Calculated properties

Q: What does PET-OMat-S (machine-learned potential) give for Na4GaI5 (No. 12)?
A: The volume is 35.4 Å³/atom.

Q: What does PET-OMat-S (machine-learned potential) give for Ba2Zn7Al (No. 115)?
A: The volume is 22.8 Å³/atom.

Task: estimate the DFT-LDA result for In3AlN3As (No. 6) (-1.2% equibiaxial strain in (100)).
Answer: volume 16.2 Å³/atom

Q: What does PET-MAD-S 1.6 (machine-learned potential) give for MgSiSbAs (I212121)?
A: The volume is 26.7 Å³/atom.